Calculated properties

## CuNiSn₂ in Pmma, Li_{Ni} center, sublattice concentration 1/8
LDA results
density of states N(E) averaged over approximately E_F ± 0.4 eV: 0.475 states/eV per atom

## AsMgNi₂O₆ in R3, Vac_{Ni}⁰ center (site 2 of 2), 40-atom supercell
HSE06 results
density of states N(E) averaged over approximately E_F ± 0.4 eV: 0.000 states/eV per atom
total spin moment per cell: 8 Bohr magnetons
max. atomic spin moment m_s: 1.700 Bohr magnetons

## Al₂LaY in P4/mmm, Ge_{Al} center, sublattice concentration 1/16
HSE06 results
density of states N(E) averaged over approximately E_F ± 0.4 eV: 0.362 states/eV per atom

## CHf₂N₇Nb₂Zr₄ in C2/m, pair in the middle configuration
r2SCAN+D3(BJ)-ATM results
density of states N(E) averaged over approximately E_F ± 0.4 eV: 0.344 states/eV per atom
energy change ΔE on forming the pair from isolated defects: 0.099 eV

## LaPtGe2 in P21/m, neutral Pt vacancy, 32-atom cell
HSEsol results
density of states N(E) averaged over approximately E_F ± 0.4 eV: 0.334 states/eV per atom

## Ge₁₁Sn₃ in R3m, Vac_{Ge}⁰ center (site 7 of 11), 42-atom supercell
HISS results
density of states N(E) averaged over approximately E_F ± 0.4 eV: 0.140 states/eV per atom

## B11 AuTi in P4/nmm
r2SCAN-L results
density of states N(E) averaged over approximately E_F ± 0.4 eV: 0.584 states/eV per atom

## C₅OZr₆ in C2/m, Vac_{C}⁰ center (site 2 of 3), 36-atom supercell
PBEsol results
density of states N(E) averaged over approximately E_F ± 0.4 eV: 0.233 states/eV per atom

## AuBa₂Cu in Amm2, Vac_{Au}⁰ center, 24-atom supercell
rev-vdW-DF2 results
density of states N(E) averaged over approximately E_F ± 0.4 eV: 0.717 states/eV per atom

## Co₈NbTa₂W in P3m1, Cᵢ⁰ center, 36-atom supercell
HSE06 results
density of states N(E) averaged over approximately E_F ± 0.4 eV: 0.412 states/eV per atom
near-E_F spin polarization: 16.86 %
total spin moment per cell: 50.74 Bohr magnetons
max. atomic spin moment m_s: 2.201 Bohr magnetons

## Rh₃Sn₂Y in P6mm, Sb_{Sn} center, sublattice concentration 1/12
PBEsol results
density of states N(E) averaged over approximately E_F ± 0.4 eV: 0.325 states/eV per atom

## CuInY₄ in P2₁/m, Sr_{Y} center (12-fold site), sublattice concentration 1/16
LDA results
density of states N(E) averaged over approximately E_F ± 0.4 eV: 1.075 states/eV per atom